r2SCAN-D4//PBE0-D3(BJ) predicts that the gas-phase reaction Co(C2Me2)(CO)2(NO) → Co(C2Me2)(CO)(NO) + CO (C2Me2: 2-butyne) (remark: this method missed its lab check; the functionals disagree widely; the program warned about an electronic state) has a ΔH$_{diss}$(298 K) of the bond of 101.3 kJ mol⁻¹.
PBE0-D3(BJ) on r2SCAN+rVV10 geometries predicts that the reaction Si-N + H2 → Si-H + H-N of one molecule with one Si-N bond in vitreous Si$_3$N$_4$ (at the bond site of the lowest-energy saddle point identified) (remark: barely checked against measurements; a learned potential made the glass; probably about 0.2 eV too low, to judge by coupled cluster on molecules) has a barrier to reaction from the molecule's energetically most favourable state beside the bond of 0.67 eV.